transition-state theory on r2SCAN+rVV10 predicts that the etch step (*O)3SiF + NH3(g) → (*O)2SiF(NH2) + *OH (NH3 breaking the Si-O back bond) on (101)-oriented α-cristobalite SiO₂ with 4.9 single surface silanol groups per square nanometer (1.63 nm² cell) (remark: this method missed its lab check on barriers; a higher saddle may lie on the way) has a base-10 logarithm of the reaction rate in s⁻¹ per unoccupied site, starting from the gaseous reactant at 1 Torr and 250 °C of -7.8, a base-10 logarithm of the reaction rate in s⁻¹ per unoccupied site, starting from the gaseous reactant at 1 Torr and 600 °C of -3.8, a log₁₀ of the surface reaction rate constant k (s⁻¹) from the adsorbed state at 25 °C of -17.4, a log₁₀ of the surface reaction rate constant k (s⁻¹) from the adsorbed state at 250 °C of -4.9 and a log₁₀ of the surface reaction rate constant k (s⁻¹) from the adsorbed state at 600 °C of 1.8.
transition-state theory on RPBE//r2SCAN+rVV10 gives the reaction SiH2Cl2(g) → SiH2Cl* + Cl* (dissociative adsorption) at two bonded surface atoms (bare Si and bare Si) on otherwise hydrogen-covered silicon (110) surface (1.25 nm² cell) (remark: r2SCAN+rVV10 missed its lab check on barriers) a log₁₀ of the rate of crossing the barrier from the gas, per free site, in s⁻¹, at p = 1 Torr and T = 400 °C of -2.2, a log₁₀ of the rate of crossing the barrier from the gas, per free site, in s⁻¹, at p = 1 Torr and T = 600 °C of -1.4, a log₁₀ of the rate of crossing the barrier from the gas, per free site, in s⁻¹, at p = 1 Torr and T = 800 °C of -0.9 and a log₁₀ of the rate of crossing the barrier from the gas, per free site, in s⁻¹, at p = 1 Torr and T = 1000 °C of -0.5.
transition-state theory on r2SCAN+rVV10 gives the reaction SiCl2(g) + H* → SiHCl2* (insertion in a surface bond) at a surface Si atom on hydrogen-terminated Si(001)-2×1 surface with one germanium atom just beneath the reaction site (2.36 nm² cell) (remark: not checked against measurements) a log₁₀ of the rate of crossing the barrier from the gas, per free site, in s⁻¹, at p = 1 Torr and T = 400 °C of 1.4, a log₁₀ of the rate of crossing the barrier from the gas, per free site, in s⁻¹, at p = 1 Torr and T = 600 °C of 1.4, a log₁₀ of the rate of crossing the barrier from the gas, per free site, in s⁻¹, at p = 1 Torr and T = 800 °C of 1.5, a log₁₀ of the rate of crossing the barrier from the gas, per free site, in s⁻¹, at p = 1 Torr and T = 1000 °C of 1.6, a log10 k (s⁻¹) for barrier crossing from the adsorbed state, 400 °C of 8.2 and a log10 k (s⁻¹) for barrier crossing from the adsorbed state, 600 °C of 9.1.
transition-state theory on ωB97M-V//r2SCAN+rVV10 with a CCSD(T) cluster correction predicts that the reaction Si2H6(g) + H* → SiH3* + SiH4(g) (exchange with a surface group; the molecule's Si atom gives one of its own H atoms to the leaving group, and takes the surface's) at a surface Ge atom on H-terminated Ge(111) (1.25 nm² cell) (remark: not checked against measurements; a higher saddle may lie on the way) has a log₁₀ of the rate of crossing the barrier from the gas, per free site, in s⁻¹, at p = 1 Torr and T = 300 °C of -11.1, a log₁₀ of the rate of crossing the barrier from the gas, per free site, in s⁻¹, at p = 1 Torr and T = 400 °C of -9.0, a log₁₀ of the rate of crossing the barrier from the gas, per free site, in s⁻¹, at p = 1 Torr and T = 500 °C of -7.5, a log10 k (s⁻¹) for barrier crossing from the adsorbed state, 300 °C of -3.5, a log10 k (s⁻¹) for barrier crossing from the adsorbed state, 400 °C of -1.2 and a log10 k (s⁻¹) for barrier crossing from the adsorbed state, 500 °C of 0.5.
transition-state theory on r2SCAN+rVV10 predicts that the etch step (*N)2(*NH)Si(NH2) + SF4(g) → (*N)2(*NH)SiF + SF3(NH2)(g) (SF4 replacing NH2) on β-Si3N4(0001) with 6.0 NH2 and 6.0 NH per nm² (1.50 nm² cell) (remark: this method missed its lab check on barriers) has a log10 of the rate per vacant site in s⁻¹ for barrier crossing from the gas phase, 1 Torr and 25 °C of -12.6, a log10 of the rate per vacant site in s⁻¹ for barrier crossing from the gas phase, 1 Torr and 250 °C of -7.3, a log10 of the rate per vacant site in s⁻¹ for barrier crossing from the gas phase, 1 Torr and 600 °C of -4.3, a log10 k (k in s⁻¹) at 25 °C, starting from the adsorbed state of -11.2, a log10 k (k in s⁻¹) at 250 °C, starting from the adsorbed state of -1.5 and a log10 k (k in s⁻¹) at 600 °C, starting from the adsorbed state of 3.6.
transition-state theory on RPBE//r2SCAN+rVV10 predicts that the reaction SiH4(g) + H* → SiH3* + H2(g) (exchange with a surface group; the molecule's H atom bonds to the surface group's H atom, and the rest of the molecule stays on the surface) at a surface N atom on GaN(0001̄) with adsorbed H (H on three top atoms in four, 1.05 nm² cell) (remark: not checked against measurements) has a log₁₀ of the rate of crossing the barrier from the gas, per free site, in s⁻¹, at p = 1 Torr and T = 700 °C of -2.9, a log₁₀ of the rate of crossing the barrier from the gas, per free site, in s⁻¹, at p = 1 Torr and T = 900 °C of -1.9 and a log₁₀ of the rate of crossing the barrier from the gas, per free site, in s⁻¹, at p = 1 Torr and T = 1100 °C of -1.2.